Calculated properties

orthorhombic SrSnO3(101)/cubic Ge(100) junction, fit 3 by r2SCAN+rVV10 → ideal work of separation 1.45 J/m2, shortest distance across the interface 1.84 Å, potential step due to the interface dipole -0.483 eV
orthorhombic Ca3SiO(001)/cubic GaN(110) junction by r2SCAN+rVV10 → ideal work of separation 1.44 J/m2, shortest distance across the interface 2.28 Å, potential step due to the interface dipole -2.02 eV
rhombohedral AlF3(10-11)/hexagonal AgCoO2(0001) junction by r2SCAN+rVV10 → ideal work of separation 0.651 J/m2, shortest distance across the interface 2.34 Å, potential step due to the interface dipole 2.91 eV
orthorhombic ScAlO3(100)/cubic PbS(110) junction, fit 2 by r2SCAN+rVV10 → ideal work of separation 0.729 J/m2, shortest distance across the interface 2.37 Å, potential step due to the interface dipole 0.199 eV
fcc Ag(111)/monoclinic NbSb2(001) junction, fit 4 by r2SCAN+rVV10 → ideal work of separation 2.00 J/m2, shortest distance across the interface 2.79 Å, work function of Ag minus that of NbSb2 0.841 eV
cubic SrS(100)/zinc-blende ZnTe(100) junction by r2SCAN+rVV10 → ideal work of separation 0.690 J/m2, shortest distance across the interface 2.36 Å, potential step due to the interface dipole -1.72 eV
P63mc ZnO(11-20) on Fddd Ag2SO4(001), fit 2 by r2SCAN+rVV10 → ideal work of separation 0.925 J/m2, shortest distance across the interface 2.09 Å, potential step due to the interface dipole -0.0910 eV
tetragonal HfSiS(001)/cubic Cs2TeCl6(100) junction, fit 3 by r2SCAN+rVV10 (remark: this method failed a lab check: work of separation) → ideal work of separation 0.229 J/m2
Pm-3m YPt3(110) on Pnma CaSnO3(001), fit 2 by r2SCAN+rVV10 (remark: this method failed a lab check: work of separation) → ideal work of separation 2.55 J/m2
cubic YB12(100)/orthorhombic IrSi(011) junction by r2SCAN+rVV10 → ideal work of separation 2.96 J/m2, shortest distance across the interface 2.04 Å, work function of YB12 minus that of IrSi 0.322 eV
fcc Au(110)/monoclinic LaNbO4(010) junction by r2SCAN+rVV10 (remark: this method failed a lab check: work of separation) → ideal work of separation 0.684 J/m2
cubic Ag3PO4(100)/cubic PbSe(100) junction, fit 2 by r2SCAN+rVV10 → ideal work of separation 0.875 J/m2, shortest distance across the interface 2.32 Å, potential step due to the interface dipole 1.07 eV
Os(0001)/rutile-type TiO2(101) interface by r2SCAN+rVV10 (remark: this method failed a lab check: a work of adhesion's change between two substrates) → ideal work of separation 1.67 J/m2, min(W_sep, 2γ_metal) 1.67 J/m2, contact angle 123 °
orthorhombic Cd2GeAs4(001)/orthorhombic GeAsSe(001) junction by r2SCAN+rVV10 → ideal work of separation 0.297 J/m2, shortest distance across the interface 3.37 Å, potential step due to the interface dipole 0.000861 eV
rock-salt NaI(110)/tetragonal CuGaS2(110) junction by r2SCAN+rVV10 → ideal work of separation 0.319 J/m2, shortest distance across the interface 2.75 Å, potential step due to the interface dipole -1.19 eV
cubic BaSe(100)/monoclinic TaON(11-1) junction by r2SCAN+rVV10 → ideal work of separation 0.645 J/m2, shortest distance across the interface 2.69 Å, potential step due to the interface dipole -1.28 eV
cubic YMg(111)/hexagonal CaIn2P2(0001) junction by r2SCAN+rVV10 (remark: this method failed a lab check: work of separation) → ideal work of separation 2.71 J/m2
orthorhombic CaTiO3(100)/TiO2(100) [P42/mnm] junction by r2SCAN+rVV10 → ideal work of separation 1.52 J/m2, shortest distance across the interface 1.84 Å, potential step due to the interface dipole -1.68 eV
cubic GaAs(110)/cubic KTaO3(110) junction, fit 3 by r2SCAN+rVV10 → ideal work of separation 0.833 J/m2, shortest distance across the interface 1.92 Å, potential step due to the interface dipole 0.963 eV
monoclinic Pt3Si(11-1)/tetragonal InBi(102) junction by r2SCAN+rVV10 → ideal work of separation 1.77 J/m2, shortest distance across the interface 2.61 Å, work function of Pt3Si minus that of InBi 1.16 eV
orthorhombic TiGe2(010)/hexagonal Ru(10-11) junction by r2SCAN+rVV10 → ideal work of separation 4.22 J/m2, shortest distance across the interface 2.36 Å, work function of TiGe2 minus that of Ru -0.489 eV
cubic LaAlO3(100)/cubic GaP(100) junction, fit 2 by r2SCAN+rVV10 → ideal work of separation 1.48 J/m2, shortest distance across the interface 1.85 Å, potential step due to the interface dipole -1.89 eV
cubic YMg(110)/pyrochlore Ca2Nb2O7(110) junction by r2SCAN+rVV10 (remark: this method failed a lab check: work of separation) → ideal work of separation 2.13 J/m2
monoclinic TaSe3(001)/hexagonal Cr2AlC(0001) junction by r2SCAN+rVV10 → ideal work of separation 2.62 J/m2, shortest distance across the interface 2.37 Å, work function of TaSe3 minus that of Cr2AlC 0.865 eV
P21/m PbTi3O7(001) on R-3m Sb2Te3(0001) by r2SCAN+rVV10 → ideal work of separation 0.326 J/m2, shortest distance across the interface 3.23 Å, potential step due to the interface dipole 0.318 eV
P-6m2 MoP(10-10) on Pmn21 Cu2CdSiS4(110) by r2SCAN+rVV10 (remark: this method failed a lab check: work of separation) → ideal work of separation 0.619 J/m2
TiO2(101) [I41/amd]/orthorhombic OsP2(010) junction, fit 2 by r2SCAN+rVV10 → ideal work of separation 0.898 J/m2, shortest distance across the interface 1.59 Å, potential step due to the interface dipole 0.325 eV
trigonal BaMg2P2(0001)/orthorhombic Ag2BaSnSe4(100) junction by r2SCAN+rVV10 → ideal work of separation 0.483 J/m2, shortest distance across the interface 2.49 Å, potential step due to the interface dipole -0.964 eV
monoclinic ZrTe3(001)/perovskite YScO3(001) junction by r2SCAN+rVV10 (remark: this method failed a lab check: work of separation) → ideal work of separation 0.477 J/m2
orthorhombic SrBi2Ta2O9(110)/hexagonal WSe2(0001) junction by r2SCAN+rVV10 → ideal work of separation 0.293 J/m2, shortest distance across the interface 2.87 Å, potential step due to the interface dipole 0.159 eV
tetragonal CuInSe2(101)/tetragonal AgGaSe2(101) junction by r2SCAN+rVV10 → ideal work of separation 1.07 J/m2, shortest distance across the interface 2.42 Å, potential step due to the interface dipole -0.0690 eV
cubic NbC(100)/δ-NbN(100) junction by r2SCAN+rVV10 → ideal work of separation 3.22 J/m2, shortest distance across the interface 2.24 Å, work function of NbC minus that of NbN 0.430 eV